Computed values

formula, symmetry, system, method, result
In4NiPd, Fmmm, "neutral In_i defect, 24-atom cell", r²SCAN+rVV10, electronic density of states near the Fermi level (within about 0.4 eV) 0.404 states/eV per atom
Heusler AlCu2Ti, -, "Nb_Ti defect, 1 in 8", HSE, electronic density of states near the Fermi level (within about 0.4 eV) 0.347 states/eV per atom
AlPtHf, P-62m, "Co_Pt defect (next to 3 Al and 6 Hf), 1 in 9", GGA-PBEsol, electronic density of states near the Fermi level (within about 0.4 eV) 0.371 states/eV per atom
Al7Mg2Ba3, C2/m, -, r²SCAN, electronic density of states near the Fermi level (within about 0.4 eV) 0.415 states/eV per atom
Hf8C3N3S2, P-3m1, "neutral V_C defect (site 2 of 2), 48-atom cell", r²SCAN, electronic density of states near the Fermi level (within about 0.4 eV) 0.264 states/eV per atom
RuSrGe3, I4mm, -, optB88-vdW, electronic density of states near the Fermi level (within about 0.4 eV) 0.552 states/eV per atom
LaFeAl4, Pmma, -, LDA, electronic density of states near the Fermi level (within about 0.4 eV) 0.612 states/eV per atom
titanium disilicide, P3212, "Pb_Si defect, 1 in 18", vdW-DF, electronic density of states near the Fermi level (within about 0.4 eV) 0.442 states/eV per atom
TiCoSi, P-62m, -, HSEsol, electronic density of states near the Fermi level (within about 0.4 eV) 0.327 states/eV per atom
nickel, Fm-3m, "Mg_Ni defect, 1 in 27", r²SCAN, electronic density of states near the Fermi level (within about 0.4 eV) 1.152 states/eV per atom; spin polarization around the Fermi energy -72.06 %; net spin magnetisation per cell 16.75 Bohr magnetons; largest local magnetic moment (spin contribution) 0.707 Bohr magnetons
Nb2W2S7Se, P3m1, "Sb substituting for S (site 7 of 7), 4.76% Sb", r²SCAN+D3(BJ), electronic density of states near the Fermi level (within about 0.4 eV) 0.364 states/eV per atom
2H-niobium ditelluride, P63/mmc, "neutral V_Nb defect, 24-atom cell", vdW-DF-cx, electronic density of states near the Fermi level (within about 0.4 eV) 0.661 states/eV per atom
Hf3Ge2, P4/mbm, -, SCAN, electronic density of states near the Fermi level (within about 0.4 eV) 0.628 states/eV per atom
Ti2Hf5C7, P-1, -, HSEsol, electronic density of states near the Fermi level (within about 0.4 eV) 0.102 states/eV per atom
Pd15Nb2HfSi3, Cmmm, -, r²SCAN, electronic density of states near the Fermi level (within about 0.4 eV) 0.592 states/eV per atom; mixing energy relative to NbPd5Si and HfPd5Si in the P4/mmm structure 1.511 meV per atom
Ti6C5O, C2/m, "neutral Ti vacancy (site 2 of 2), 36-atom cell", GGA-PBEsol, electronic density of states near the Fermi level (within about 0.4 eV) 0.238 states/eV per atom